We ran PBEsol on a Vac_{Ru}⁰ center in RuIr₃ [C2/m, no. 12] (cell size N_atoms = 32) and found that its D(E) averaged from about 0.4 eV below to about 0.4 eV above EF is 0.923 states/eV per atom.
We ran rev-vdW-DF2 on Hf₂ZrNbN₄ [R3̄m, no. 166] (remark: doubtful) and found that its D(E) averaged from about 0.4 eV below to about 0.4 eV above EF is 0.345 states/eV per atom.
We ran PBEsol on Pd₂Ge₃ [Pnma, no. 62] and found that its D(E) averaged from about 0.4 eV below to about 0.4 eV above EF is 0.243 states/eV per atom.
When Ta₃NbV [C2/m, no. 12] is calculated with PBEsol, the D(E) averaged from about 0.4 eV below to about 0.4 eV above EF is 1.383 states/eV per atom, the Hill shear modulus is 57.98 GPa, the Young's modulus (Voigt–Reuss–Hill average) is 158.5 GPa and the ν (Hill average) is 0.366.
We ran LDA+SOC on a Vac_{Ba}⁰ center in ordered Ba₀.₅Ca₀.₅ZnGa [P3̄m1, no. 164] (cell size N_atoms = 24) and found that its D(E) averaged from about 0.4 eV below to about 0.4 eV above EF is 0.514 states/eV per atom.
We ran r2SCAN on a Pb_{Pt} center in L11 PtCu [R3̄m, no. 166] (1/16 substitution) and found that its D(E) averaged from about 0.4 eV below to about 0.4 eV above EF is 0.469 states/eV per atom.
We ran r2SCAN on TaNb₂Co₉ [P4/mmm, no. 123] and found that its D(E) averaged from about 0.4 eV below to about 0.4 eV above EF is 0.836 states/eV per atom.
When Au₂Zn₃ [P3̄m1, no. 164] is calculated with MVS, the D(E) averaged from about 0.4 eV below to about 0.4 eV above EF is 0.326 states/eV per atom.
We ran optPBE-vdW on a neutral Sn-on-Cu antisite (site 1 of 4) in PdAgCu4Sn2 [Pm] (32-atom cell) and found that its D(E) averaged from about 0.4 eV below to about 0.4 eV above EF is 0.281 states/eV per atom.
When a Cl_{S} center (next to 1 Ti) in Ti₂Sn₃S₆Se₄ [P1̄, no. 2] (1/12 substitution) is calculated with r2SCAN+D3(BJ), the D(E) averaged from about 0.4 eV below to about 0.4 eV above EF is 0.127 states/eV per atom.
When Hf₃BSe₃ [P2₁/m, no. 11] is calculated with PBEsol, the D(E) averaged from about 0.4 eV below to about 0.4 eV above EF is 0.249 states/eV per atom.
When a Zn_{Fe} center in NbFeNiGa [I4̄m2, no. 119] (1/8 substitution) is calculated with MVS, the D(E) averaged from about 0.4 eV below to about 0.4 eV above EF is 0.722 states/eV per atom, the spin polarization near the Fermi level is -34.43 % and the net spin magnetisation per cell is 13.36 μ_B.
We ran rSCAN on In substituting for Al (3-fold site) in IrAl3 [P63/mmc] (16.7% In) and found that its D(E) averaged from about 0.4 eV below to about 0.4 eV above EF is 0.218 states/eV per atom.
We ran HSE06 on a S_{Te} center in Zr₆RuTe₂ [P31m, no. 157] (1/6 substitution) and found that its D(E) averaged from about 0.4 eV below to about 0.4 eV above EF is 0.537 states/eV per atom.
We ran HSE06 on Sr₃NbFe₂O₉ [P3̄m1, no. 164] and found that its D(E) averaged from about 0.4 eV below to about 0.4 eV above EF is 0.086 states/eV per atom, its spin polarization near the Fermi level is 100 % and its maximum site-projected spin moment is 3.928 μ_B.
We ran r2SCAN+SOC on ZrPtSi [P63mc] and found that its D(E) averaged from about 0.4 eV below to about 0.4 eV above EF is 0.245 states/eV per atom.